DFT results

BaSi on Si(110), with segregated Al was studied in r²SCAN, where its interface energy equals 0.52 J/m².
Within HSE06 + spin-orbit coupling, Hg0.3125Mg0.6875S/ZnS0.5625Te0.4375 on GaAs(001) is found to have an electron barrier from the first layer into the second of 0.845 eV, a hole barrier from the first layer into the second of -1.240 eV, a computed first layer's gap of 2.594 eV and a computed second layer's gap of 2.200 eV.
Pbca HfO2(011) on Fm-3m Au(111) was studied in r²SCAN+rVV10 (remark: this method missed its lab check), where its static permittivity of the film along the normal equals 20.0.
a rock-salt HoAs(100)/tetragonal Tb₂O₂Te(103) junction was studied in r²SCAN+rVV10, where its shortest distance across equals 2.22 Å and its interface dipole equals 0.31 eV.